{"formula": "monoclinic Ga2O3", "case": "N–Li complex (N_O–Li_i), charge +1, spin 1/2, on the O site with 3 Ga at a mean 1.87 Å, about C1 symmetry, nucleus: Li with 4 O at 1.74 to 2.22 Å and 2 Ga at 2.30 to 2.36 Å, part of the defect, 4.63 Å from the atom with the most spin", "xc": "HSE", "isotropic hyperfine constant a(⁷Li) [MHz]": 0.22, "anisotropic ⁷Li hyperfine constant b (A∥ = a + 2b) [MHz]": 0.32, "⁷Li quadrupole coupling constant (QCC) [MHz]": -0.42, "EFG asymmetry parameter η": 0.03, "Voronoi spin population of the atom [electrons]": 0.000}
{"formula": "wurtzite GaN", "sg": "P63mc", "case": "Li on Ga's site next to Si on Ga's site, charge +1, spin 1, about C1 symmetry, nucleus: Li with 4 N at 1.93 to 2.31 Å, part of the defect, 2.23 Å from the atom with the most spin", "xc": "HSE", "isotropic hyperfine constant a(⁷Li) [MHz]": -4.51, "anisotropic ⁷Li hyperfine constant b (A∥ = a + 2b) [MHz]": -1.53, "⁷Li quadrupole coupling constant (QCC) [MHz]": 0.42, "EFG asymmetry parameter η": 0.30, "Voronoi spin population of the atom [electrons]": 0.061, "atomic s spin population ρ_s (PAW sphere) [electrons]": -0.001}